First-principles data

1. NaMgAsO4 (space group I-4, No. 82): RPA@r2SCAN (remark: doubtful: it includes the strain energy of another functional's geometry) formation energy per atom -2.2 eV atom⁻¹
2. ZrInAl2 (space group P4/mmm): MACE-MPA-0 (machine-learned potential) elastic stiffness constant C44 59.48 GPa, Poisson's ratio (Voigt–Reuss–Hill average) 0.284, aggregate compressional wave velocity VP 5.193 km s⁻¹, aggregate shear-wave velocity VS 2.850 km s⁻¹, Debye temperature (elastic) 355.4 K
3. BeCdHgTe3 (space group Cm, No. 8): HSE06 atomic volume 30 Å3/atom
4. Ge7Si4C3 (space group R3m, No. 160), biaxial ε∥ = +1.6%, (0001) plane: vdW-DF-cx average DOS within approximately ±0.4 eV of the Fermi level 0.079 states/eV per atom
5. rock-salt VN (space group Fm-3m, No. 225), under 16 GPa: GW (G0W0 from PBEsol) computed band gap 0.0 eV; vs lab value: VN (NaCl type, Fm-3m) at ambient pressure: band gap 0 eV (a metal, no gap)
6. RhCo4 (space group I4/m): PET-OMat-S (machine-learned potential) incompressibility 142 GPa
7. Mg5BeNiS8 (space group Immm): HSE06 (remark: doubtful) conduction-band effective mass 0.49 m_e
8. Ge2Si7C (space group Imm2, No. 44), applied [010]–[100] shear of +3%: HSE06 computed lowest direct bandgap 0.439 eV